HSE predicts that a (010) slab of bismuth selenoiodide (BiSeI) (Pnma, orthorhombic) (slab thickness = 4.2 Å) has a calculated band gap of 2.62 eV. As measured, bulk BiSeI (Pnma) has an optical gap of 1.3 eV (light polarised E parallel to c).
GGA-PBEsol predicts that TiNbN2(001) surface (I41/amd, tetragonal) (slab thickness = 6.4 Å) has a calculated band gap of 0.00 eV.
r²SCAN gives PtCu(100) surface (C2/m, monoclinic) (slab thickness = 10.6 Å) a calculated band gap of 0.00 eV.
HSE predicts that a two-dimensional (2D) nanosheet of HfZrSe2Te2 (P2/m, monoclinic) (thickness of 2 layers) has a calculated band gap of 0.00 eV.
HSE gives a two-dimensional (2D) nanosheet of GST124 (GeSb2Te4) (R3m, rhombohedral) (1-layer) a calculated band gap of 0.67 eV.
HSE gives GeSiN2O(010) surface (Cm, monoclinic) (slab thickness = 9.0 Å) a calculated band gap of 3.20 eV.
LDA+SOC gives a two-dimensional (2D) nanosheet of BiSbTe3 (R3m, rhombohedral) (1-layer) a calculated band gap of 0.29 eV.
BLYP gives cubic zinc sulphide a calculated band gap of 1.86 eV. When it is measured, the band gap is 3.6 eV (β, 0 K).